- m-ZrO2, Se_O, Wyckoff 4e, neighbour shell 3 × Zr + 1 × O, d_avg = 2.21 Å: HSE06 hybrid DFT closest selenium–oxygen distance, charge state +6 1.72 Å, Δr(Se) from the lattice site, q = +6 1.85 Å, closest selenium–oxygen distance, charge state +4 1.77 Å, Δr(Se) from the lattice site, q = +4 1.87 Å, closest selenium–oxygen distance, charge state +2 1.94 Å, Δr(Se) from the lattice site, q = +2 1.48 Å
- ZnInGaO4 (R3m), Sn_Ga, ordered structure, +1 charge state, defect concentration 1×10²⁰ cm⁻³, 300 K, RTA, electron-phonon scattering neglected: PBEsol (partly with r2SCAN force constants) + T-matrix and Boltzmann transport (remark: the same calculation in r2SCAN missed its lab check on dopants that give free carriers; the defect's scattering is probably a little low; the real, disordered material conducts heat much less well) phonon frequency at 50% cumulative lattice thermal conductivity 1.6 THz, MFP below which phonons contribute 50% of the lattice thermal conductivity 210 nm
- a regular O atom near the interface of amorphous Al2O3 on amorphous InGaZn4O7, 1.4 Å into the amorphous InGaZn4O7 from interface 2, total charge +1, reaction: O-H → H on another O, sought towards the channel's middle: HISS (remark: one path at one site in one model; not checked against measurements) forward energy barrier 0.24 eV, reverse barrier 0.70 eV, reaction energy, ΔE -0.46 eV
- the aqueous cleavage of the Si-O bond of Si(OPO(OH)2)(OSiH3)2-OSiH3 (a cluster model of SiO2) by water, 3 further explicit waters, in pure water, associative path: r2SCAN-D4/SMD//B3LYP-D4 (remark: this method missed its lab check) Gibbs free energy of the fourth transition state (Si-O bond cleavage) relative to the separated reactants at 25 °C 38.3 kJ/mol, Gibbs free energy change from the separated reactants to the product complex at 25 °C -13.5 kJ/mol
- Sb/1H-WS2 free-standing monolayer with two adjacent top-face S monovacancies (one Sb atom), relaxed adsorption configuration, approached from below: r2SCAN+rVV10 (remark: this method missed its lab check) height above the mid-plane of the sheet -4.00 Å
- the reaction Al(CH3CH(CH2)CH3)3* → Al(CH3CH(CH2)CH3)2* + CH3CH(CH2)CH3* on Al/Ni-terminated NiAl(110): rev-vdW-DF2 (remark: this method missed its lab check) E_TS − E_IS, with the adsorbed reactant as initial state 0.08 eV, energy of the activated complex relative to the reactant in the gas phase -1.17 eV
- α-Al2O3 (R-3c), Pb on Al's site, charge -1, atom: O with 3 Al at 1.78 to 1.89 Å, 1 Pb at 2.19 Å and 1 O at 2.28 Å, 2.2 Å from the defect: PBEsol ΔSCF on r2SCAN geometries (remark: such values missed their lab check) O 1s XPS chemical shift relative to the defect-free host -1.32 eV
- reaction TiCpNCl* → TiNCl* + (Cp)* on N/Ti-terminated TiN(100): RPBE//rev-vdW-DF2 (remark: this method puts whole depositions too far uphill) energy of reaction with all species adsorbed separately 1.43 eV
- the reaction CH3N(CH)CH2CN(CH3)CH3* → CH3N(CH)CH2CN(CH2)CH3* + H* on Co(0001): RPBE//rev-vdW-DF2 E_TS − E_IS, with the adsorbed reactant as initial state 1.03 eV
- hydroxylated (-111) surface of monoclinic HfO2 with 2.3 terminal OH/nm² and 2.3 bridging OH/nm², band of the bend of OH bonded to two Hf (the highest in wavenumber of 4 such; one mode per cell) at the reacting site after the step O-H* + Hf(OMe)4 → O-Hf(OMe)3* + MeOH, in-plane cell area of 1.3 nm²: rev-vdW-DF2 (remark: not checked against measurements; the product may have lower forms) per-cell infrared absorption intensity for light polarized normal to the surface 2.5 km/mol
- gas-phase reaction Mo2Br8 → 2 MoBr4: ωB97M(2)//PBE0-D3(BJ) (remark: not checked against measurements; a ground state's spin is unsure) Δ_dissH(298 K) 55.8 kJ/mol
- a-C:H with 36 at.% H (modeled as C96H54), one Xe atom, at rest in the lowest-energy site of one cell, centered 2.79 Å from the nearest atom of the pristine glass, shortest contact Xe–H 2.85 Å: r2SCAN+rVV10 (remark: the glass is a bond-switching model) rigid-host harmonic ω_max of the guest 60 cm-1, guest harm. vib. freq. (2nd highest, glass fixed) 50 cm-1, harmonic vibrational frequency of the guest's 3rd highest mode with the glass atoms frozen 40 cm-1